cubic strontium ferrate(IV), +3% equibiaxial strain in (110) | r²SCAN | mass density 5.436 g/cm^3 | average nearest-neighbour interatomic distance 2.083 angstrom | d_min(O–first shell) 1.927 angstrom | longest O–X distance (X = first-shell neighbor) 1.971 angstrom | out-of-plane strain ε⊥ for the (110) orientation -1.683 %; vs experimental value: unstrained SrFeO3 (perovskite, Pm-3m): density = 5.488 g/cm³ (from unit-cell volume)